Simulation summary

crystal; space group; case; functional; volume [Å³/atom]
SnHgAu2Te4; I-42m; -; MACE-MPA-0 (machine-learned potential); 34.5
FeLa2KO6; R-3; -; PBEsol; 13.9
CoAsO4; C2/m; at 4 gigapascals; HSE06+D3(BJ); 9.5
Au2CaP; Cm; -; TM; 21.3
Ag3AsSe4; P-43m; -; BLYP; 29.7
AlPd2Nb; P4/mmm; -; r2SCAN+rVV10; 14.9
GeC; P42/mnm; -; PBEsol; 12.5
MnTlF6; R-3; -; r2SCAN+rVV10; 13.5
Mg4ScAg3; Im-3m; -; SevenNet-l3i5 (machine-learned potential); 19.3
Sn2CaSb; P4/mmm; ε_biax = -1.5% in the (001) plane; LDA; 25.2
Cu2TiSb; P4/mmm; -; PBEsol; 15.0
PdTaGeSi; Pmn21; -; PBEsol; 15.7
Sc4CB; P2/m; -; r²SCAN; 19.1
In6NP2As3; P3m1; -2% biaxial strain in the (0001) plane; r²SCAN; 24.6
ZnCo4Mn3; R-3m; -; PBEsol; 11.0
WTi2HfN4; Pmm2; -; SevenNet-0 (machine-learned potential); 10.2